Calculated properties

Within r²SCAN molecular dynamics, a struck B lattice atom in B1 N1 (F-43m, #216) ([-1 1 0.2] knock-on in a 184-atom cell at 0 K, 4-fold coordinated by N, launched 43° from the vector to a bonded neighbour, initial line of flight passing 0.3 Å from the B atom 2.5 Å ahead) (remark: not checked against measurements) is found to have a minimum recoil energy to leave any persistent lattice defect of 112 eV and a displacement threshold T_d for generating any Frenkel pair of 112 eV.